DFT results

We ran PET-OMAD-S (machine-learned potential) on a W<sub>3</sub>Ge<sub>2</sub>Si<sub>4</sub>(010) slab [Fmm2] (20.8 Å thick) and found that its E<sub>surf</sub> is 1.83 J/m².
When an orthorhombic PtSi(001) slab (14.9 Å thick) is calculated with WC (remark: doubtful: it includes the strain energy of another functional's geometry), the E<sub>surf</sub> is 1.83 J/m².
When the (11-20) surface of wurtzite MgSe [P63mc] (8.4 Å film) is calculated with DFT (r2SCAN) (remark: doubtful: it includes the strain energy of another functional's geometry), the E<sub>surf</sub> is 0.51 J/m².
When a MnCdS<sub>2</sub>(100) slab [Pmn2<sub>1</sub>] (8.2 Å thick) is calculated with SevenNet-l3i5 (machine-learned potential), the E<sub>surf</sub> is 0.32 J/m².